Simulation summary

- Ca2PdIn8 in P4/mmm: HSE03 elastic constant C33 72.02 GPa, elastic constant C44 26.56 GPa, Poisson's ratio (Hill average) 0.293
- Mo5Pt4 in I4/mmm: GGA-PBEsol elastic constant C33 397.5 GPa, elastic constant C44 180.1 GPa, Poisson's ratio (Hill average) 0.313, longitudinal speed of sound in a polycrystal 5.408 km/s, transverse speed of sound in a polycrystal 2.820 km/s, elastic Debye temperature 380.6 K
- Pt4Ag5 in I4/mmm: GGA-PBEsol elastic constant C33 215.0 GPa, elastic constant C44 77.88 GPa, Poisson's ratio (Hill average) 0.371, longitudinal speed of sound in a polycrystal 3.965 km/s, transverse speed of sound in a polycrystal 1.798 km/s, elastic Debye temperature 240.4 K
- W3MoC4 in P-6m2: GGA-PBEsol elastic constant C33 962.2 GPa, elastic constant C44 308.7 GPa, Poisson's ratio (Hill average) 0.210, longitudinal speed of sound in a polycrystal 7.460 km/s, transverse speed of sound in a polycrystal 4.518 km/s, elastic Debye temperature 684.3 K
- MgNi6Ga8 in R-3: GGA-PBEsol elastic constant C33 305.3 GPa, elastic constant C44 60.56 GPa, Poisson's ratio (Hill average) 0.282, longitudinal speed of sound in a polycrystal 5.443 km/s, transverse speed of sound in a polycrystal 3.000 km/s, elastic Debye temperature 415.7 K
- Sc4CS3 in I4/mmm: HSE elastic constant C33 224.7 GPa, elastic constant C44 67.11 GPa, Poisson's ratio (Hill average) 0.205, longitudinal speed of sound in a polycrystal 7.851 km/s, transverse speed of sound in a polycrystal 4.784 km/s, elastic Debye temperature 618.8 K
- Ni3ZnAl2 in P4/mmm: GGA-PBEsol elastic constant C33 195.9 GPa, elastic constant C44 125.2 GPa, Poisson's ratio (Hill average) 0.335
- BaSrRhGe in R3m: GGA-PBEsol elastic constant C33 26.76 GPa, elastic constant C44 2.08 GPa, Poisson's ratio (Hill average) 0.354